DFT results

Ba2OS [R-3m]
functional: r²SCAN+rVV10
heat of formation: -2.55 eV per atom

rhombohedral rhenium (Re) [R-3m]
functional: DFT-r2SCAN
ρ_calc: 21.03 g/cm^3
cohesive energy of the solid: 7.53 eV per atom
total density of states (TDOS) at EF: 0.619 per eV per atom
experiment: Re (P63/mmc): cohesive energy 8.1 eV per atom (sublimation energy); Re (hexagonal close-packed, P63/mmc): density 21.04 g/cm³

LiNiGa2 [Fm-3m]
functional: PBE, from the Fermi surface
⟨ωp⟩: 6.95 eV

trigonal Bi2 In2 Tl1 [P-3m1]
functional: r²SCAN+rVV10
net spin moment: 0.00 μB/atom

orthorhombic Mg1 Nb2 O4 [Pmma]
functional: DFT-r2SCAN
net spin moment: 0.00 μB/atom

monoclinic bismuthyl iodate (BiO(IO3)) [P2_1/c]
functional: r²SCAN+D4
heat of formation: -0.84 eV per atom

cubic S2 Sc1 [Pa-3]
functional: the learned potential PET-MAD, at its own relaxed structure and not DFT's
volume after relaxation with a machine learning potential: 19.88 Å^3/atom
MLFF-predicted E_form after MLFF relaxation: -1.469 eV per atom
MLIP energy above competing phases (MLIP-relaxed structures): 368 meV/atom

monoclinic Cs1 O8 P2 Ta1 [P2_1/m]
functional: r²SCAN+rVV10
heat of formation: -2.69 eV per atom